Q: What does PET-OMat-S (machine-learned potential) give for V5Mo2 (C2/m)?
A: The E_f is -0.08 eV/atom.

Task: estimate the r2SCAN+rVV10 result for YSi2 (P6/mmm).
Answer: DOS near EF (about ±0.4 eV) 0.508 states/eV per atom

Task: estimate the PET-MAD-S 1.6 (machine-learned potential) result for ordered K0.5Li0.5Br (Cmcm, No. 63).
Answer: E_f -1.96 eV/atom

Q: What does r2SCAN give for the intermetallic TiTa5 (100) surface (P21/m, No. 11) (10.7 Å thick film)?
A: The surface formation energy is 2.87 J m-2.

Q: What does r2SCAN+rVV10 give for an O_F center (site 3 of 4) in chromium fluoride (CrF5) (Pbcm, No. 57) (site fraction 1/20)?
A: The a-axis lattice constant is 7.461 Å, the b is 7.472 Å, the unit cell dimension c is 5.500 Å, the mean nearest-neighbor distance dNN of the dopant site is 1.551 Å and the relative change in volume per atom is -0.594 %.

Task: estimate the PET-OMat-S (machine-learned potential) result for the (100) surface of nickel oxide (Ni5O8) (C2/m, No. 12) (13.5 Å thick film) (remark: not the ground state).
Answer: surface formation energy 0.78 J m-2

Task: estimate the HSE06 result for a Cd_Sc center in monoclinic ScNa3F6 (site fraction 1/4) (remark: doubtful: it includes the strain energy of another functional's geometry).
Answer: substitutional energy 11.19 eV

Task: estimate the mBJ result for Sc2SiO5 (I41/amd, No. 141).
Answer: harmonic mean of the directional hole effective masses 2.086 m₀

Task: estimate the r2SCAN+rVV10 result for Sr2ScNbO6 (P21/c).
Answer: calculated minimum direct band gap 3.586 eV

Task: estimate the AK13 result for Ru substituting for Ti in β-Al2TiO5 (Cmcm) (25% Ru).
Answer: net μ_spin per cell 2 Bohr magnetons and maximum site-projected spin moment 1.552 Bohr magnetons

Task: estimate the PBEsol result for a Pt_Ag center (site 3 of 4) in ordered AgTe0.5S0.5 (P1, No. 1) (site fraction 1/16).
Answer: substitutional energy -0.07 eV

Q: What does HSE12 give for the (101) surface of BaCo2B2 (I4/mmm) (13.7 Å film)?
A: The calculated bandgap energy is 0.00 eV.